DFT results

compound  space group  case  theory  electron work function [eV]
(001) intermetallic NiCu2Sn4 surface  No. 12  15.4 Å film  DFT-LDA  4.38
(110) intermetallic Zr3Ti2Ag surface  No. 123  10.8 Å film  HSE12  3.86
Ti4NbRu5  P4/mmm  (110) surface, 4.3 Å film  DFT (r2SCAN)  4.41
(100) intermetallic TiBi4 surface  No. 124  13.9 Å film  DFT (r2SCAN)  4.40
(100) intermetallic Fe2Pt3 surface  No. 43  6.9 Å film  DFT (r2SCAN)  5.16
NiBi2  Pa-3  (110) surface, 6.9 Å film  DFT (PBEsol)  4.12
Ir3Sn4  -  (10-11) film, about 7 Å thick, with Si for the outermost Sn  hybrid DFT (HSE06)  5.05
(100) β-BW surface  -  7.9 Å film  hybrid DFT (HSE06)  4.86
Sr2Ni3  Cmce  (110) surface, 6.7 Å film  DFT-LDA  2.18
Ti4Mo3  C2/m  (100) surface, 9.5 Å film  DFT-LDA  3.80
(110) intermetallic Hf3RuPd2 surface  No. 123  4.5 Å film  r2SCAN+SOC  3.83
NbNiSi (niobium nickel silicide)  No. 62  (100) surface plane, 9.3 Å film  DFT (r2SCAN)  3.19
(100) intermetallic Sr2Cu2Zn surface  No. 71  8.5 Å film  r2SCAN+SOC  2.57
BaPt4In6  I-42m  (001) surface, 14.9 Å film  HSE12  3.94
LaIr2GeP  P4/nmm  (100) surface, 6.2 Å film  MS0  3.95
(10-10) intermetallic Co2Ni2Cu surface  No. 164  6.4 Å film  optPBE-vdW  4.66